With rSCAN, we obtain for GaLiS2 [#122] a formation energy of -1.20 eV atom⁻¹.